{"compound": "amorphous InGaZnO4 of low density (5.53 g/cm³)", "system": "In atom (bonded to 6 O; 2.57 Å from the defect) at interstitial H (charge +1; as a hydroxyl; nearest metals In at 2.6 Å, In at 2.6 Å, Zn at 2.8 Å, Ga at 3.0 Å and Ga at 3.0 Å)", "method": "DFT-r2SCAN", "remark": "such values missed their lab check, which had only other elements; a learned potential made the glass", "¹¹⁵In NMR quadrupolar coupling parameter C_Q [MHz]": -109, "η (EFG)": 0.73}